DFT results

HSE06 hybrid DFT predicts that Rb2Li2TeSe [#74] (ε_[001] = +2%, uniaxial) has a calculated E_g^dir of 3.021 eV, a strain energy of 0.759 meV per atom and a longitudinal stress in uniaxial tension (+) or compression (−) of 0.397 GPa.
PBEsol+DMFT gives the titanium platinum selenide TiPtSe4 [#164] a max. long-lived d moment (PM state) of 0.083 Bohr magnetons, a largest instantaneous d-shell magnetic moment of 1.466 Bohr magnetons and a quasiparticle mass enhancement of 1.093.